Calculations on NaLiTa2O6 (R3) with PBEsol yield a lattice parameter a of 5.284 angstrom, a lattice parameter c of 14.90 angstrom, a ρ of 6.746 g/cm^3 and a nearest-neighbor distance averaged over all atoms of 1.986 angstrom.

Calculations on WO2 (P3221) (at 9 GPa) with PBE yield a lattice parameter a of 4.755 angstrom, a lattice parameter c of 5.262 angstrom, a ρ of 10.43 g/cm^3, a nearest-neighbor distance averaged over all atoms of 1.887 angstrom and an average W-site bond length (4 nearest neighbors) of 1.927 angstrom. Measurements on WO2 (monoclinic, P21/c) at ambient pressure find a density of 10.8 g/cm³ (298 K).

Calculations on Al3GaO6 (#146) (uniaxial [0001] strain of +3%) with PBEsol yield a lattice parameter a of 4.808 angstrom, a lattice parameter c of 13.52 angstrom, a ρ of 4.539 g/cm^3, a nearest-neighbor distance averaged over all atoms of 1.882 angstrom, a shortest bond length from Ga to its first coordination sphere of 1.919 angstrom and a longest Ga bond length in the first coordination shell of 2.106 angstrom.

Calculations on scheelite-type HfGeO4 (+3% (001) biaxial strain) with PBEsol yield a lattice parameter a of 4.988 angstrom, a lattice parameter c of 10.20 angstrom, a ρ of 8.248 g/cm^3, a nearest-neighbor distance averaged over all atoms of 1.866 angstrom, a shortest bond length from Ge to its first coordination sphere of 1.804 angstrom and a longest Ge bond length in the first coordination shell of 1.804 angstrom. As measured, unstrained HfGeO4 (scheelite, I41/a) has a = 4.849 Å (X-ray diffraction).

Calculations on AlInO3 (#161) with PBE yield a lattice parameter a of 5.195 angstrom, a lattice parameter c of 13.50 angstrom, a ρ of 5.993 g/cm^3 and a nearest-neighbor distance averaged over all atoms of 1.951 angstrom.

Calculations on TiHfSr2O6 (#123) with r2SCAN yield a lattice parameter a of 4.027 angstrom, a lattice parameter c of 7.990 angstrom, a ρ of 6.376 g/cm^3 and a nearest-neighbor distance averaged over all atoms of 2.138 angstrom.

Calculations on Zn5CdO6 (#156) (-1.5% (0001) biaxial strain) with PBE yield a lattice parameter a of 3.281 angstrom, a lattice parameter c of 16.58 angstrom, a ρ of 5.750 g/cm^3, a nearest-neighbor distance averaged over all atoms of 2.005 angstrom, a shortest bond length from Zn to its first coordination sphere of 1.969 angstrom and a longest Zn bond length in the first coordination shell of 2.010 angstrom.

With PBE, we obtain for Sc2O3 (#167) (under 10 GPa pressure) a lattice parameter a of 5.300 angstrom, a lattice parameter c of 13.99 angstrom, a ρ of 4.037 g/cm^3, a nearest-neighbor distance averaged over all atoms of 2.044 angstrom and an average Sc-site bond length (6 nearest neighbors) of 2.111 angstrom. In experiments on Sc2O3 (Ia-3) at ambient pressure, the density is 3.86 g/cm³ (calculated theoretical (pore-free) density).

With PBEsol, we obtain for Rb4TiPtBr12 (P-3m1) a lattice parameter a of 7.259 angstrom, a lattice parameter c of 12.65 angstrom, a ρ of 4.441 g/cm^3, a nearest-neighbor distance averaged over all atoms of 2.722 angstrom, a shortest bond length from Br to its first coordination sphere of 2.473 angstrom and a longest Br bond length in the first coordination shell of 2.502 angstrom.

Calculations on rock-salt HfN (under 10 GPa pressure) with PBE yield a lattice parameter a of 4.483 angstrom, a ρ of 14.19 g/cm^3 and a nearest-neighbor distance averaged over all atoms of 2.241 angstrom. In the lab, HfN (NaCl type, Fm-3m) at ambient pressure shows a density of 13.6 g/cm³. In the lab, HfN (fcc, Fm-3m) at ambient pressure shows a = 4.52 Å.

With PBE, we obtain for PbSiGe6 (#38) (uniaxial [010] strain of +1.6%) a lattice parameter a of 4.139 angstrom, a length of lattice vector b of 8.465 angstrom, a lattice parameter c of 11.78 angstrom, a ρ of 5.399 g/cm^3, a nearest-neighbor distance averaged over all atoms of 2.529 angstrom and a shortest bond length from Si to its first coordination sphere of 2.521 angstrom.

Calculations on gahnite (Al2ZnO4) with PBE yield a lattice parameter a of 8.177 angstrom, a ρ of 4.454 g/cm^3, a nearest-neighbor distance averaged over all atoms of 1.939 angstrom, a shortest bond length from Zn to its first coordination sphere of 1.975 angstrom and a longest Zn bond length in the first coordination shell of 1.975 angstrom. As measured, Al2ZnO4 (Fd-3m) has a = 8.12 Å (gahnite, spinel) and a density of 4.58 g/cm³ (spinel).

Calculations on Ni5Fe (#164) (under 8 GPa pressure) with PBE yield a lattice parameter a of 2.464 angstrom, a lattice parameter c of 12.10 angstrom, a ρ of 9.114 g/cm^3, a nearest-neighbor distance averaged over all atoms of 2.459 angstrom, a shortest bond length from Fe to its first coordination sphere of 2.464 angstrom and a longest Fe bond length in the first coordination shell of 2.476 angstrom.

With PBEsol, we obtain for MgHgTe10 (C2/m) a lattice parameter a of 10.87 angstrom, a length of lattice vector b of 8.013 angstrom, a lattice parameter c of 8.980 angstrom, a ρ of 6.599 g/cm^3, a nearest-neighbor distance averaged over all atoms of 2.833 angstrom and a lattice angle β of the conventional cell of 105.0 deg.

Calculations on InTe2 (P-3m1) (+1% biaxial strain in the (001) plane) with PBE yield a lattice parameter a of 4.427 angstrom, a lattice parameter c of 5.491 angstrom, a ρ of 6.594 g/cm^3, a nearest-neighbor distance averaged over all atoms of 3.034 angstrom, a shortest bond length from In to its first coordination sphere of 3.034 angstrom and a longest In bond length in the first coordination shell of 3.034 angstrom.

Calculations on Co4GeSi3 (#4) (under 2.5 GPa pressure) with PBE yield a lattice parameter a of 6.295 angstrom, a length of lattice vector b of 4.465 angstrom, a lattice parameter c of 6.331 angstrom, a ρ of 7.328 g/cm^3, a nearest-neighbor distance averaged over all atoms of 2.325 angstrom and a shortest bond length from Co to its first coordination sphere of 2.305 angstrom.

With PBEsol, we obtain for AlCuC2O6 (#148) (-1.5% (0001) biaxial strain) a lattice parameter a of 4.505 angstrom, a lattice parameter c of 15.13 angstrom, a ρ of 3.945 g/cm^3, a nearest-neighbor distance averaged over all atoms of 1.441 angstrom, a shortest bond length from Cu to its first coordination sphere of 2.216 angstrom and a longest Cu bond length in the first coordination shell of 2.216 angstrom.

With PBE, we obtain for YIn2Ga9N12 (P1) (+1.5% biaxial strain in the (010) plane) a lattice parameter a of 6.417 angstrom, a length of lattice vector b of 6.649 angstrom, a lattice parameter c of 8.667 angstrom, a ρ of 5.846 g/cm^3, a nearest-neighbor distance averaged over all atoms of 1.998 angstrom and a shortest bond length from In to its first coordination sphere of 2.117 angstrom.

Calculations on SnSi2O6 (C2) (-0.75% biaxial strain in the (001) plane) with PBEsol yield a lattice parameter a of 9.131 angstrom, a length of lattice vector b of 4.832 angstrom, a lattice parameter c of 5.704 angstrom, a ρ of 3.575 g/cm^3, a nearest-neighbor distance averaged over all atoms of 1.662 angstrom and a shortest bond length from Si to its first coordination sphere of 1.623 angstrom.

Calculations on HfTiCSi (R3m) with r2SCAN yield a lattice parameter a of 3.183 angstrom, a lattice parameter c of 19.58 angstrom, a ρ of 7.729 g/cm^3, a nearest-neighbor distance averaged over all atoms of 2.316 angstrom, a shortest bond length from Ti to its first coordination sphere of 2.163 angstrom and a longest Ti bond length in the first coordination shell of 2.163 angstrom.

With PBEsol, we obtain for Si3C (#156) a lattice parameter a of 3.376 angstrom, a lattice parameter c of 17.67 angstrom, a ρ of 2.748 g/cm^3, a nearest-neighbor distance averaged over all atoms of 2.019 angstrom, a shortest bond length from Si to its first coordination sphere of 1.903 angstrom and a longest Si bond length in the first coordination shell of 2.342 angstrom.

With PBEsol, we obtain for Sc2InAl2N5 (Immm) (at 1.5 GPa) a lattice parameter a of 3.082 angstrom, a length of lattice vector b of 4.410 angstrom, a lattice parameter c of 15.31 angstrom, a ρ of 5.247 g/cm^3, a nearest-neighbor distance averaged over all atoms of 2.115 angstrom and a shortest bond length from N to its first coordination sphere of 2.070 angstrom.

Calculations on GaSc2N3 (#164) (+2.4% (0001) biaxial strain) with r2SCAN yield a lattice parameter a of 3.211 angstrom, a lattice parameter c of 7.461 angstrom, a ρ of 5.026 g/cm^3, a nearest-neighbor distance averaged over all atoms of 2.221 angstrom, a shortest bond length from Sc to its first coordination sphere of 2.241 angstrom and a longest Sc bond length in the first coordination shell of 2.263 angstrom.

Calculations on SrSiSb (#146) (under 0.5 GPa pressure) with PBEsol yield a lattice parameter a of 10.26 angstrom, a lattice parameter c of 11.36 angstrom, a ρ of 4.574 g/cm^3, a nearest-neighbor distance averaged over all atoms of 2.752 angstrom, a shortest bond length from Sr to its first coordination sphere of 3.098 angstrom and a longest Sr bond length in the first coordination shell of 3.749 angstrom.